First-principles data

β-Si3N4, point defect Hf(Si), charge state -2 by PBEsol (remark: its small supercell probably lowers the symmetry) => distance from Hf to N (the 2 nearest N) 2.00 Å, stretching force constant between Hf and N (the 2 nearest N) 16.6 eV/Å², distance from Hf to N (the 3rd nearest N) 2.03 Å, stretching force constant between Hf and N (the 3rd nearest N) 16.3 eV/Å², distance from Hf to N (the 4th nearest N) 2.09 Å, stretching force constant between Hf and N (the 4th nearest N) 10.7 eV/Å²